Calculated properties

Formula  Space group  Case  Theory  Remark  Result
monoclinic HfO2  P21/c  Mg on Hf's site next to interstitial Cu, charge +2, spin 1/2, about C1 symmetry, nucleus: O with 2 Hf at 2.12 to 2.17 Å and 1 Mg at 2.15 Å, with the most spin  DD-PBE0 on HSE06 geometries  -  isotropic ¹⁷O hyperfine coupling a -41.9 MHz; axial ¹⁷O hyperfine coupling b (A∥ = a + 2b) -119 MHz; quadrupole coupling eQVzz/h of ¹⁷O -14.2 MHz; net spin on the atom (in its Voronoi cell) 0.791 electrons
monoclinic zirconia  -  Nb_Zr-Ga_Zr, charge +1, spin 1/2, about C1 symmetry, nucleus: O with 1 Ga at 1.91 Å and 2 Zr at 2.04 to 2.15 Å, 2.74 Å from the atom with the most spin  PBEsol on HSE06 geometries  a lower, rearranged state exists  isotropic ¹⁷O hyperfine coupling a -4.11 MHz; axial ¹⁷O hyperfine coupling b (A∥ = a + 2b) -9.46 MHz; quadrupole coupling eQVzz/h of ¹⁷O -1.91 MHz; net spin on the atom (in its Voronoi cell) 0.059 electrons
θ-alumina  C2/m  V_O-Ga_Al, charge +1, spin 1/2, on the Al site with 4 O at a mean 1.77 Å and the O site with 3 Al at a mean 1.83 Å, about Cs symmetry, nucleus: O with 4 Al at 1.85 to 2.00 Å, 4.05 Å from the atom with the most spin  PBEsol on HSE06 geometries  this charge is never the stable one  isotropic ¹⁷O hyperfine coupling a -13.3 MHz; axial ¹⁷O hyperfine coupling b (A∥ = a + 2b) -2.24 MHz; net spin on the atom (in its Voronoi cell) 0.018 electrons
HfZrO₄ (HZO)  Pc  Sc_Hf-Ga_Hf, polar orthorhombic phase, Hf and Zr in alternate (001) planes, charge -1, spin 1/2, about C1 symmetry, nucleus: O with 1 Hf at 2.03 Å, 1 Ga at 2.06 Å and 1 Zr at 2.15 Å, 2.52 Å from the atom with the most spin  PBEsol on HSE06 geometries  this charge is never the stable one  isotropic ¹⁷O hyperfine coupling a -13.7 MHz; axial ¹⁷O hyperfine coupling b (A∥ = a + 2b) -24.6 MHz; quadrupole coupling eQVzz/h of ¹⁷O -2.13 MHz; net spin on the atom (in its Voronoi cell) 0.157 electrons